Calculated properties

Compound, System, Functional, Remark, ΔE_r for forming the adsorbed products from the non-interacting reactants [eV], "ΔE, separated reactants → separated products [eV]", "Byproduct desorption energy, E_des [eV]"
"Ru (0001), bare", "reaction C4H9S* + NH3 → BuSH + NH2* at a full inhibitor layer of butanethiol (bound by BuSH → C4H9S* + ½ H2; 5.7 per nm²), 1.57 nm² of surface per supercell", r²SCAN+rVV10, this method missed its lab check on layers' densities and losses, 0.87, 1.81, 0.94